We ran DFT (r2SCAN) on hexagonal Ge1 S1 Sc2 (P6_3/mmc) and found that its near-Fermi-level density of states (DOS, window half-width ≈ 0.2 eV) is 0.236 states/eV per atom.
When La2AuAl7 (P4mm) is calculated with DFT (LDA), the E_form is -0.53 eV/atom.
We ran DFT-PBEsol on PbCaF4 (I41/amd) and found that its Debye temperature from elastic wave velocities is 302.6 K.
We ran rev-vdW-DF2 on MnFe2Pt (R-3m) (remark: not the ground state) and found that its near-Fermi-level density of states (DOS, window half-width ≈ 0.2 eV) is 0.912 states/eV per atom, its average vF is 3.094 10⁵ m/s, its spin polarization near EF is -17.44 % and its largest local spin magnetic moment μ_spin is 3.051 Bohr magnetons.
We ran hybrid DFT (HSE06) on orthorhombic F5 In1 Sn1 (Immm) ((001) biaxial strain, ε∥ = +1.5%, ε⊥ = 0) and found that its theoretical bandgap energy is 3.24 eV.
We ran DFT-PBEsol on La6CoO12 (R-3) (remark: without LO-TO splitting) and found that its highest-frequency Γ mode without LO–TO splitting is 541 cm^-1.
When tetragonal Au1 Pd1 Ti1 (I4mm) ((110) plane strained biaxially by -0.5%) is calculated with hybrid DFT (HSE06) (remark: without LO-TO splitting), the highest-frequency Γ mode without LO–TO splitting is 221 cm^-1.
When orthorhombic C1 Sn3 (Imm2) is calculated with PET-OMat-S (machine-learned potential), the E_form is 0.47 eV/atom.
When monoclinic Cd1 Cu2 S1 Se1 Sn1 Te2 (Cm) is calculated with hybrid DFT (HSE06) (remark: doubtful), the theoretical lowest direct bandgap is 0.523 eV.
We ran PET-OMat-S (machine-learned potential) on monoclinic Be1 Mg3 S3 Se1 (Cm) and found that its Debye temperature from elastic wave velocities is 361.6 K.
When tetragonal Al1 Cu4 Zn3 (I4/mmm) is calculated with hybrid DFT (HSE06), the bulk modulus B0 is 114 GPa.
When orthorhombic Al6 Ni1 Rh3 (Amm2) is calculated with DFT (r2SCAN), the volumetric mass density is 6.539 g/cc, the average nearest-neighbor distance is 2.536 Å, the cell parameter a is 4.363 Å, the b-axis lattice constant is 4.363 Å, the length of lattice vector c is 14.12 Å and the average distance between Ni and its 8 nearest neighbours is 2.565 Å.